Formula & System & Method & Δz of Sn from the topmost clean-surface atoms (positive outward) [Å] & Deviation of the tin atom from the regular lattice position [Å] & Distance from the tin atom to its nearest silicon neighbor [Å] & Distance from the tin atom to its nearest titanium neighbor [Å] & net Bader charge of Sn [e] & Largest host-lattice atomic displacement u$_{max}$ [Å] \\
\hline
one Sn atom replacing an Ti atom in the topmost plane of the C54-TiSi$_2$(131) surface terminated by both Si and Ti & indices refer to a cell with a < b < c & rev-vdW-DF2 & 0.36 & 0.42 & 2.81 & 3.22 & 0.26 & 0.32 \\